First-principles data

GGA-PBEsol predicts that the (100) surface of Ba2HfS2Se2 (I4/mmm) (4.9 Å film) has a specific surface energy of 0.45 J m⁻².

GGA-PBEsol gives the (001) facet of MnSbTe (P21/c) (11.8 Å thick) a specific surface energy of 0.73 J m⁻².

PET-OMat-S (machine-learned potential) predicts that the (001) facet of Ti3Nb2C4 (C2/m) (19.6 Å thick) has a specific surface energy of 1.93 J m⁻².

SG4 predicts that the (10-10) facet of La3Pd2CuIn3 (P-62m) (13.2 Å thick) (remark: doubtful: it includes the strain energy of another functional's geometry) has a specific surface energy of 1.24 J m⁻².

r2SCAN meta-GGA predicts that the (100) facet of LaYBi (P4/nmm) (9.2 Å thick) has a specific surface energy of 0.95 J m⁻².

r2SCAN meta-GGA predicts that the (010) surface of BaCu2Sb2Se6 (P-1) (20.4 Å film) has a specific surface energy of 0.08 J m⁻².

r2SCAN+rVV10 predicts that the (010) facet of Sc2Ag2SnS6 (C2/m) (16.7 Å thick) has a specific surface energy of 1.07 J m⁻².

MACE-MPA-0+D3(BJ) (machine-learned potential) predicts that the (010) facet of TiVO4 (P21/m) (5.5 Å thick) has a specific surface energy of 0.45 J m⁻².

OFR2 predicts that the (101) facet of SrRu2Ge2 (I4/mmm) (11.9 Å thick) (remark: doubtful: it includes the strain energy of another functional's geometry) has a specific surface energy of 1.66 J m⁻².

GGA-PBEsol gives the (11-20) facet of GaAl2B2As5 (R3m) (7.5 Å thick) a specific surface energy of 0.59 J m⁻².

MACE-MPA-0 (machine-learned potential) predicts that the (11-20) facet of HgAsP (R3m) (5.2 Å thick) has a specific surface energy of 0.24 J m⁻².

HSEsol gives the (001) facet of NbRuP (Pnma) (14.3 Å thick) (remark: doubtful: it includes the strain energy of another functional's geometry) a specific surface energy of 3.22 J m⁻².

HSE06 hybrid DFT predicts that the (100) surface of LaPdAgSn2 (P4/nmm) (9.1 Å film) (remark: doubtful: it includes the strain energy of another functional's geometry) has a specific surface energy of 1.04 J m⁻².

r2SCAN+D3(BJ)-ATM+SOC predicts that the (100) facet of Ca4BiTe2Br (I4/mmm) (15.7 Å thick) (remark: doubtful: it includes the strain energy of another functional's geometry) has a specific surface energy of 0.46 J m⁻².

MS1 gives the (110) surface of HfAgCuIn (F-43m) (13.8 Å film) (remark: doubtful: it includes the strain energy of another functional's geometry) a specific surface energy of 1.35 J m⁻².

SevenNet-l3i5 (machine-learned potential) predicts that the (100) facet of ScInCrF6 (C2) (8.7 Å thick) has a specific surface energy of 0.31 J m⁻².

r2SCAN meta-GGA gives the (001) facet of Ca8Mg2Rh (C2/m) (13.4 Å thick) a specific surface energy of 0.53 J m⁻².

PET-OMat-S (machine-learned potential) predicts that the (100) facet of CaAgCuSi2 (I-4m2) (6.2 Å thick) has a specific surface energy of 1.01 J m⁻².

WC predicts that the (110) facet of Mg8Pt2Ni (C2/m) (12.8 Å thick) (remark: doubtful: it includes the strain energy of another functional's geometry) has a specific surface energy of 1.21 J m⁻².

HSE06 hybrid DFT gives the (110) surface of Bi2SeO6 (Ccce) (5.3 Å film) a specific surface energy of 0.11 J m⁻².

HISS predicts that the (110) surface of Rh4Co (I4/m) (12.5 Å film) (remark: doubtful: it includes the strain energy of another functional's geometry) has a specific surface energy of 1.82 J m⁻².

SevenNet-0 (machine-learned potential) predicts that the (100) facet of YCo2P2 (P4/nmm) (5.8 Å thick) has a specific surface energy of 1.14 J m⁻².

HSE06 hybrid DFT gives the (11-20) surface of Co2Pd3Ni (P3m1) (5.3 Å film) (remark: doubtful: it includes the strain energy of another functional's geometry) a specific surface energy of 1.59 J m⁻².

r2SCAN+D3(BJ)-ATM predicts that the (10-10) surface of Mg3Ir2CuIn3 (P-62m) (6.6 Å film) has a specific surface energy of 1.53 J m⁻².